First-principles data

Crystal; Space group; Theory; Result
Y₄GaSi₃; Cm, #8; r²SCAN; "mean distance from Ga to its 2 nearest neighbours 2.538 Å; mean distance from Si to its 2 nearest neighbours 2.514 Å"
ordered LaAl₀.₂₅Ga₀.₇₅; Cm, #8; GGA-PBEsol; "mean distance from Ga to its 2 nearest neighbours 2.581 Å; mean distance from Al to its 2 nearest neighbours 2.575 Å"
La₃Y₃InGa₂Ge₃; C2, #5; r²SCAN; "mean distance from Ga to its 2 nearest neighbours 2.648 Å; mean distance from In to its 2 nearest neighbours 2.779 Å"